Calculated properties

[r²SCAN+rVV10] a free-standing (100) film of 8 cation layers cut from α-PbO2-type (Pbcn) SnO2, indexed on a 4.7 × 5.7 × 5.2 Å cell, bare (remark: not checked against measurements): σ_surf along the 5.23 Å cell vector (tension-positive convention) = -2.93 N/m, surface stress ⊥ 5.23 Å cell edge (+ tensile, − compressive) = -1.49 N/m, absolute shear surface stress along the 5.23 Å lattice vector = 0.00 N/m
[r²SCAN+rVV10//rev-vdW-DF2] SiF_ads → F_ads + Si_ads on the (110) surface of tungsten (remark: the same calculation in rev-vdW-DF2 missed its lab check): intrinsic activation energy of the surface step, from the adsorbed reactant = 1.12 eV
[RPBE] Ta(110)-supported Ru2 cluster, putative global minimum, unreacted with the surface (remark: the same calculation in r2SCAN+rVV10 missed its lab check): Eb/n relative to isolated adatoms (positive = attractive) = -0.14 eV, detachment energy of one atom to an isolated adatom = -0.28 eV, excess energy per atom relative to the bulk metal = -0.29 eV, Eb/n relative to isolated gas-phase atoms (positive = bound) = 6.27 eV
[transition-state theory with Eckart tunneling on ωB97M-V//ωB97X-D3(BJ)] gas-phase protolysis Pt(CH3)3Cp + HCOOH → Pt(HCOO)(CH3)2Cp + CH4 (remark: this method missed its lab check on rates): log10(k∞/k_coll) at 100 °C = -23.8, log10(k∞/k_coll) at 200 °C = -20.3, log10(k∞/k_coll) at 300 °C = -17.9, log10(k∞/k_coll) at 400 °C = -16.1
[ωB97M-V/SMD//B3LYP-D4] third intermediate in the aqueous cleavage of the Si-N bond of Si(SiH3)(NH2)2-NHSiH3 (a cluster model of silicon-rich nitride) by water, 3 further explicit waters, in pure water, associative path; at this point: adduct: Wiberg index of the scissile Si–N bond to the leaving group = 0.35, intrinsic atomic orbital (IAO) charge on the Si center = 1.38 e, IAO charge on the leaving N = -0.94 e, Si–O Wiberg index for the newly created bond = 0.90
[r²SCAN + one-dimensional multiphonon theory with HSE06 coupling] monoclinic HfO2 (space group P21/c), Os on Hf's site, net spin 2 μB at charge +2 and 3 μB at charge +1 (remark: a lower electronic state was found; the carrier changes its orbital on the way; from an extrapolated curve; other routes probably dominate; such values missed their lab check badly, and real capture can be far faster): direct MPE electron capture cross section at 300 K (initial charge +2) = 1.3e-24 cm²
[B2GP-PLYP-D3(BJ)//ωB97X-D3(BJ)] cleavage of the HfCl₂I–Cl bond in gas-phase HfCl₃I (remark: not checked against measurements): BDE at 0 K = 5.26 eV
[RPA@PBEsol//r²SCAN+rVV10] InMe3 adsorbed on bare anatase TiO2(101), molecular adsorption, coverage 0.86 nm⁻² (remark: not checked against measurements): adsorption energy, negative when adsorption is favourable = -0.91 eV
[HSE06 on r²SCAN geometries] Si (space group Fd3̄m), slip by 1/2[1-10] on (111), shuffle plane, 2% in-plane biaxial tension (remark: not checked against measurements; the cell has little or no gap): unstable SFE with out-of-plane relaxation only = 1988 mJ/m²
[HSE06 ΔSCF on r²SCAN+rVV10 geometries] hydroxylated α-cristobalite SiO₂(101) (single silanols, 4.9 OH/nm²), O atom (in a molecule with no bond to the surface; bonded to C; accepting 2 H bonds from O) of intact adsorbed 2,2,6,6-tetramethyl-3,5-heptanedione (enol), adsorbate coverage of 0.61 per nm² (remark: not checked against measurements): core-level O 1s binding-energy shift (relative to O bonded to C in gaseous Hthd) = 0.79 eV
[r²SCAN ΔSCF on r²SCAN+rVV10 geometries] amorphous Al2O3 with 7.2 F per nm², N atom (bonded to 3 Si, and to Al of the surface) of intact adsorbed trisilylamine, coverage 0.90 per nm² (remark: its lab check passed, but had no case like this; one small patch, and a learned potential made the glass; the surface is metastable, as it has a lower form): binding energy Eb of the nitrogen 1s level with respect to the vacuum level of the surface without adsorbates (calibrated to one measured line) = 405.29 eV
[RPBE//rev-vdW-DF2] CH₃NCH₂/HfN(100) with mixed Hf/N termination (remark: the same calculation in rev-vdW-DF2 missed its lab check; the program warned about an electronic state): surface binding energy of the adsorbate, Eb (negative if bound) = -1.34 eV, formation energy referenced to gas-phase CH₄, NH₃ and H₂ = 1.98 eV
[transition-state theory on PBEsol with r²SCAN+rVV10's prefactor] single Mo adatom on Mo(110) with 25% of the surface-layer atoms replaced by Zr (remark: not checked against measurements; the added element's arrangement is assumed): per-path rate constant for hopping in the lowest-barrier direction at 25 °C = 1.1e-18 s⁻¹, per-path rate constant for hopping in the lowest-barrier direction at 100 °C = 1.7e-12 s⁻¹, per-path rate constant for hopping in the lowest-barrier direction at 250 °C = 2e-05 s⁻¹, per-path rate constant for hopping in the lowest-barrier direction at 400 °C = 0.17 s⁻¹
[PBE0-D3(BJ)//ωB97X-D3(BJ)] the gas-phase dissociative electron attachment e⁻ + 4-FC6H4NH2 → C6H5FN (SMILES [NH]c1ccc(F)cc1) + H⁻, parent molecule: 4-fluoroaniline (remark: not checked against measurements): 0 K thermochemical limit for the reaction = 3.13 eV
[PBEsol] wurtzite AlN with La on 8.33% of the cation sites, stress-free, one quasi-random Al44La4N48 cell (remark: not checked against measurements): a-axis lattice constant = 3.187 Å, lattice constant c = 5.077 Å
[r²SCAN+rVV10//rev-vdW-DF2] the reaction CH3NCH2* → CH3NCH* + H* on Ni/Si-terminated NiSi(010) (axes b < a < c) (remark: the same calculation in rev-vdW-DF2 missed its lab check): intrinsic activation energy of the surface step, from the adsorbed reactant = 1.07 eV, transition-state level on the energy profile, with the gas-phase reactant as zero = -1.76 eV